Computed values

Compound; Space group; Case; Theory; Remark; Result
additional bismuth atom in the amorphous Ta₇₅Si₂₅ matrix; -; relaxed from the largest voids, mean over sites; r²SCAN; a learned potential made the glass; "Bader charge of Bi (at the easiest hop's saddle) -0.73 e; Bader volume of Bi (at the easiest hop's saddle) 23.8 Å³; magnetic moment of Bi (at the easiest hop's saddle) 0 μB; distance from Bi to its nearest atom (at the easiest hop's saddle) 2.69 Å"
an extra Bi atom in amorphous W2C; -; relaxed from the largest voids, mean over sites; r²SCAN; a learned potential made the glass; "Bader charge of Bi (at rest) 0.17 e; Bader volume of Bi (at rest) 19.9 Å³; magnetic moment of Bi (at rest) 0 μB; distance from Bi to its nearest atom (at rest) 2.50 Å"
additional bismuth atom in the amorphous Cu₅₀Ta₅₀ matrix; -; relaxed from the largest voids, mean over sites; r²SCAN; a learned potential made the glass; "Bader charge of Bi (at rest) -0.40 e; Bader volume of Bi (at rest) 22.1 Å³; magnetic moment of Bi (at rest) 0 μB; distance from Bi to its nearest atom (at rest) 2.59 Å"
an extra Bi atom in amorphous W4N; -; relaxed from the largest voids, mean over sites; r²SCAN; a learned potential made the glass; "Bader charge of Bi (at the easiest hop's saddle) -0.09 e; Bader volume of Bi (at the easiest hop's saddle) 20.9 Å³; magnetic moment of Bi (at the easiest hop's saddle) 0 μB; distance from Bi to its nearest atom (at the easiest hop's saddle) 2.60 Å"
WC (tungsten monocarbide); P6̄m2; Bi diffusion via vacancies, on C's site, paired with a vacancy of C; r²SCAN; -; "Bader charge of Bi (at the transition state) -0.30 e; magnetic moment of Bi (at the transition state) 0 μB; relaxation volume (at the transition state) 23.5 Å³; shortest Bi-W distance (at the transition state) 2.36 Å; shortest Bi-C distance (at the transition state) 2.36 Å"